formula  symmetry  case  theory  remark  result
CaAgAsS4  C2, #5  -  DFT (r2SCAN)  doubtful  harmonic average of the effective mass of holes over crystal directions 1.907 m0
SiBi4Te7  P-3m1  +1.5% biaxial strain in the (0001) plane  rev-vdW-DF2  -  calculated lowest direct bandgap 0.300 eV